Simulation summary

A neutral vacant indium site (VIn) in Zr6RuIn intermetallic (R-3, no. 148) (32-atom supercell, referenced to the pure elements) was studied in GGA-PBEsol, where its formation energy equals 3.50 eV.
Within r²SCAN, neutral antisite cobalt on the iron sublattice (CoFe) in BaFeCoP2 (barium iron cobalt phosphide) (I-4m2, no. 119) (25-atom supercell, referenced to the pure elements) is found to have a formation energy of -0.18 eV.
Within HSE, a neutral Ge-on-Si antisite in MoGeSi (P4/nmm) (24-atom cell, from the pure elements) (remark: doubtful: it includes the strain energy of another functional's geometry) is found to have a formation energy of 0.74 eV.
A neutral vacant oxygen site (VO) (next to 4 Ca and 1 Pt) in Ca2PtO4 (calcium platinum oxide) (Pbam, no. 55) (28-atom supercell, referenced to the pure elements) was studied in HSE, where its formation energy equals 3.59 eV.
A neutral Sc vacancy (next to 4 Cu and 8 Sc) in Sc5Cu2 (C2/c) (28-atom cell, Sc-rich) was studied in GGA-PBEsol, where its formation energy equals 1.55 eV.
A neutral Pt vacancy (site 3 of 4) in Pt9ZnSn2 (P4/mmm) (24-atom cell, from the pure elements) was studied in PET-MAD-S 1.6 (machine-learned potential), where its formation energy equals 0.88 eV.
Neutral antisite phosphorus on the platinum sublattice (PPt) (next to 3 Sb) in ordered LaPtSb0.5P0.5 (P3m1, no. 156) (24-atom supercell, referenced to the pure elements) was studied in vdW-DF3-opt1 (remark: doubtful: it includes the strain energy of another functional's geometry), where its formation energy equals 1.57 eV.
A neutral Rh-on-Ca antisite in Ca2Rh6B (Fm-3m) (36-atom cell, from the pure elements) was studied in GGA-PBEsol, where its formation energy equals 0.82 eV.
Within r²SCAN, a neutral vacant selenium site (VSe) (site 3 of 3) in Sc6SnSe5 (scandium tin selenide) (C2/m, no. 12) (36-atom supercell, referenced to the pure elements) is found to have a formation energy of 4.16 eV.
Within GGA-PBEsol, a neutral Co-on-Cr antisite in V2CrCo (P4/mmm) (32-atom cell, from the pure elements) is found to have a formation energy of 0.11 eV.
Within r²SCAN, a neutral Br vacancy (site 2 of 2) in Cs4HClBr2 (P2/m) (32-atom cell, from the pure elements) is found to have a formation energy of 4.41 eV.
A neutral vacant aluminum site (VAl) in NbAuAl2 intermetallic (P4/mmm, no. 123) (32-atom supercell, referenced to the pure elements) was studied in r²SCAN, where its formation energy equals 2.18 eV.
Within GGA-PBEsol, the neutral carbon interstitial (C_i) in Y6Si2PTe3 (C2/m, no. 12) (36-atom supercell, referenced to the pure elements) is found to have a formation energy of 2.28 eV.
A neutral vacant selenium site (VSe) (next to 2 Mg, 3 Pb and 1 Sn) in MgPb2SnSe4 (magnesium lead tin selenide) (P-1, no. 2) (32-atom supercell, referenced to the pure elements) was studied in HSE, where its formation energy equals 2.43 eV.
A neutral Ge-on-Li antisite in LiZrCoGe (F-43m) (32-atom cell, from the pure elements) was studied in GGA-PBEsol (remark: doubtful), where its formation energy equals 2.63 eV.
Within HSE, a neutral vacant oxygen site (VO) (site 1 of 3) in Na3InP2O8 (C2/m, no. 12) (42-atom supercell, referenced to the pure elements) (remark: doubtful: it includes the strain energy of another functional's geometry) is found to have a formation energy of 4.65 eV.
Within r²SCAN+SOC, a neutral Ta vacancy in TaNb5As2P4 (P1) (48-atom cell, from the pure elements) (remark: doubtful: it includes the strain energy of another functional's geometry) is found to have a formation energy of 4.54 eV.
Neutral antisite germanium on the tin sublattice (GeSn) in ordered Sn0.25Si1.25Ge0.5C (Pmm2, no. 25) (48-atom supercell, referenced to the pure elements) was studied in rSCAN (remark: doubtful: it includes the strain energy of another functional's geometry), where its formation energy equals -0.64 eV.
Within GGA-PBEsol, a neutral vacant tin site (VSn) in a sheet of InSnSe3 (indium tin selenide) (30-atom supercell, referenced to the pure elements) is found to have a formation energy of 1.44 eV.
A neutral vacant oxygen site (VO) (next to 2 Ir and 4 Li) in Li3IrO4 (lithium iridium oxide) (P-1, no. 2) (32-atom supercell, referenced to the pure elements) was studied in GGA-PBEsol, where its formation energy equals 3.10 eV.
A neutral vacant oxygen site (VO) (site 5 of 5) in Ba2OsHO6 (Cm, no. 8) (30-atom supercell, referenced to the pure elements) was studied in r²SCAN+rVV10 (remark: not the ground state), where its formation energy equals 2.36 eV.
Neutral antisite indium on the arsenic sublattice (InAs) (site 4 of 5) in In6As5Sb (C2, no. 5) (36-atom supercell, referenced to the pure elements) was studied in r²SCAN+rVV10, where its formation energy equals 2.11 eV.
Within MS0, a neutral Ag-on-Al antisite (site 4 of 4) in AgGa2Al5 (C2/m) (32-atom cell, from the pure elements) (remark: doubtful: it includes the strain energy of another functional's geometry) is found to have a formation energy of -0.16 eV.
The neutral copper interstitial (Cu_i) in GaAl2N2As (P1, no. 1) (24-atom supercell, referenced to the pure elements) was studied in PET-OMAD-S (machine-learned potential), where its formation energy equals 1.90 eV.